Simulation summary

Crystal & Symmetry & System & Method & Remark & Result \\
\hline
triclinic Al4 Ba3 O9 & P$\bar{1}$, no. 2 & interstitial H & DFT-HSE06 & - & (+/−) defect level above the top of the valence band 3.61 eV; (+/−) defect level below the bottom of the conduction band 1.81 eV \\
orthorhombic B1 Cu1 Se2 & Pna2$_{1}$, no. 33 & Se monovacancy, position 4a, x/a = 0.11, y/b = 0.14, z/c = 0.61 & r2SCAN with HSE06 band edges & further charges may be stable & (2+/0) defect level above the top of the valence band 0.27 eV; (2+/0) defect level below the bottom of the conduction band 2.34 eV; (0/2−) defect level above the top of the valence band 1.05 eV; (0/2−) defect level below the bottom of the conduction band 1.56 eV \\
BaSr2GaO4F & I4/mcm & O vacancy & DD-RSH-CAM & further charges may be stable & (2+/+) defect level above the top of the valence band 3.61 eV; (2+/+) defect level below the bottom of the conduction band 3.81 eV; (+/0) defect level above the top of the valence band 4.08 eV; (+/0) defect level below the bottom of the conduction band 3.35 eV \\
AlN (aluminum nitride) & - & complex of Al-site Zr and Al-site Zn & PBE0 & - & (+/0) defect level above the top of the valence band 0.78 eV; (0/−) defect level above the top of the valence band 5.42 eV \\
double perovskite tricalcium tungstate & - & O monovacancy, at (0.17, 0.18, 0.45) on a 4e lattice site & r2SCAN with HSE06 band edges & further charges may be stable & (2+/+) defect level above the top of the valence band 3.78 eV; (2+/+) defect level below the bottom of the conduction band 0.90 eV; (+/0) defect level above the top of the valence band 4.06 eV; (+/0) defect level below the bottom of the conduction band 0.62 eV \\
monoclinic Ag1 Ba1 Sc1 Se3 & P2$_{1}$/m, no. 11 & Ag-site Gd & r2SCAN+rVV10 with HSE06 band edges & further charges may be stable; 4f levels left out & (2+/+) defect level above the top of the valence band 1.30 eV; (2+/+) defect level below the bottom of the conduction band 0.11 eV; (+/0) defect level above the top of the valence band 1.39 eV; (+/0) defect level below the bottom of the conduction band 0.03 eV \\
monoclinic La1 Mg1 O6 Sr1 Ta1 & Pc, no. 7 & Mg-site Li & r2SCAN with HSE06 band edges & further charges may be stable & (2+/0) defect level above the top of the valence band 0.87 eV; (2+/0) defect level below the bottom of the conduction band 4.93 eV; (0/−) defect level above the top of the valence band 0.97 eV; (0/−) defect level below the bottom of the conduction band 4.83 eV \\
gamma-GaSe & R3m & As on Se's site, site 3a at 0 0 0.48 & r2SCAN+rVV10 with HSE06 band edges & - & (0/−) defect level above the top of the valence band 0.06 eV; (0/−) defect level below the bottom of the conduction band 1.78 eV \\
monoclinic Al1 In1 Te3 & Cc, no. 9 & Te monovacancy, position 4a, x/a = 0.39, y/b = 0.43, z/c = 0.65 & r2SCAN+rVV10 with HSE06 band edges & further charges may be stable & (0/−) defect level above the top of the valence band 1.39 eV; (0/−) defect level below the bottom of the conduction band 0.22 eV \\
wurtz-kesterite copper zinc silicon sulfide & - & Cu monovacancy, position 2a, x/a = 0, y/b = 0.15, z/c = 0 & DD-RSH-CAM & - & (0/−) defect level above the top of the valence band 0.17 eV; (0/−) defect level below the bottom of the conduction band 3.56 eV \\
weberite-type Y$_{3}$TaO$_{7}$ & C222$_{1}$, no. 20 & interstitial H & DD-RSH-CAM & - & (+/−) defect level above the top of the valence band 4.25 eV; (+/−) defect level below the bottom of the conduction band 2.25 eV \\
Ca3SiO & Pnma & O vacancy & DFT-HSE06 & further charges may be stable & (+/0) defect level above the top of the valence band 0.05 eV; (+/0) defect level below the bottom of the conduction band 0.56 eV \\
beta-silicon nitride & - & complex of Si-site Mg and Si-site C & PBE0 & the host may rearrange around C_Si–Mg_Si(+1) & (+/0) defect level above the top of the valence band 0.96 eV \\
monoclinic Ac1 Ag1 Ca1 Te3 & P2$_{1}$/m, no. 11 & Ac-site Zr & r2SCAN+rVV10 with HSE06 band edges & - & (+/0) defect level above the top of the valence band 1.08 eV; (+/0) defect level below the bottom of the conduction band 0.39 eV \\
Ga2O3 & Pbcn & Cr on Ga's site & DFT-HSE06 & - & (3+/2+) defect level above the top of the valence band 0.11 eV; (3+/2+) defect level below the bottom of the conduction band 4.19 eV; (2+/+) defect level above the top of the valence band 0.69 eV; (2+/+) defect level below the bottom of the conduction band 3.61 eV; (+/0) defect level above the top of the valence band 1.46 eV; (+/0) defect level below the bottom of the conduction band 2.84 eV \\
monoclinic As1 Cd2 P3 Sn2 & C2, no. 5 & P-site O, Wyck. 2b, frac. coords. 0 0.75 0.5 & DFT-HSE06 & further charges may be stable & (+/−) defect level above the top of the valence band 0.80 eV; (+/−) defect level below the bottom of the conduction band 0.16 eV \\
monoclinic Ga1 P1 Si1 Sr2 & P2$_{1}$/m, no. 11 & P-on-Si antisite defect & DFT-HSE06 & further charges may be stable & (+/0) defect level above the top of the valence band 0.43 eV; (+/0) defect level below the bottom of the conduction band 0.01 eV \\
IrSiS & P21/c & Si vacancy & DFT-HSE06 & - & (2−/3−) defect level above the top of the valence band 1.74 eV; (2−/3−) defect level below the bottom of the conduction band 0.07 eV \\
monoclinic zirconium oxide & - & complex of Zr-site Hf and Zr-site Ca & DFT-r2SCAN & the host may rearrange around Ca_Zr–Hf_Zr(0) & (0/2−) defect level above the top of the valence band 0.48 eV \\
tetragonal Ge3 O4 & P4$_{2}$/mbc, no. 135 & O-site Cl, 8g (0.33, 0.83, 0.25) & r2SCAN with HSE06 band edges & - & (+/0) defect level above the top of the valence band 2.21 eV; (+/0) defect level below the bottom of the conduction band 0.96 eV; (0/−) defect level above the top of the valence band 2.49 eV; (0/−) defect level below the bottom of the conduction band 0.69 eV \\
NaBH4 & P42/nmc & interstitial Cu & r2SCAN with HSE06 band edges & further charges may be stable & (3+/2+) defect level above the top of the valence band 0.72 eV; (3+/2+) defect level below the bottom of the conduction band 6.89 eV; (2+/+) defect level above the top of the valence band 0.94 eV; (2+/+) defect level below the bottom of the conduction band 6.68 eV; (+/−) defect level above the top of the valence band 6.06 eV; (+/−) defect level below the bottom of the conduction band 1.56 eV \\
tetragonal Ag2 Si1 Te4 Zn1 & I$\bar{4}$, no. 82 & Zn-site Li & DFT-HSE06 & - & (0/−) defect level above the top of the valence band 0.04 eV; (0/−) defect level below the bottom of the conduction band 1.51 eV \\
tetragonal HfSiO$_{4}$ (hafnium orthosilicate) & I4$_{1}$/amd, no. 141 & complex of O-site F and Si-site Al & DFT-r2SCAN & Al_Si–F_O(-2) has rearranged away from the named sites; the host may rearrange around Al_Si–F_O(-2) & (0/2−) defect level above the top of the valence band 5.57 eV \\
KNbS2 & P63/mmc & interstitial H & r2SCAN with HSE06 band edges & further charges may be stable & (+/−) defect level above the top of the valence band 0.86 eV; (+/−) defect level below the bottom of the conduction band 0.42 eV \\